DFT results

Sr7Sn3N2 (Cmmm, no. 65)
functional: r2SCAN
resistivity times mean free path along worst axis: 520 ×10⁻¹⁶ Ω m²

ordered LaRh2Sn1.5Ge0.5 (P-4m2, no. 115)
functional: r2SCAN
resistivity times mean free path along worst axis: 42.1 ×10⁻¹⁶ Ω m²